Calculated properties

Within SCAN+rVV10, Pt substituting for Rh in RhCoNiAl3 (P4mm) (1 in 4) (remark: doubtful: it includes the strain energy of another functional's geometry) is found to have a substitution energy E_sub of 0.10 eV.